Within r2SCAN, a Si vacancy with added 4 H near the interface of HfO2/SiO2 on Si0.75Ge0.25(001) strained to Si (3.1 Å deep in Si0.75Ge0.25, from interface 1 at its top (001) face bordering SiO2) (remark: one site in one model; the defect moves or rebonds away from this site; not checked against measurements) is found to have a binding energy (positive if bound) relative to 4 separate atoms of interstitial H 6.6 Å into the Si0.75Ge0.25 (Fermi level at mid-gap of Si0.75Ge0.25) of 8.96 eV and a binding energy (positive if bound) relative to 4 separate atoms of interstitial H 6.6 Å into the Si0.75Ge0.25 (Fermi level at the CBM of Si0.75Ge0.25) of 7.32 eV.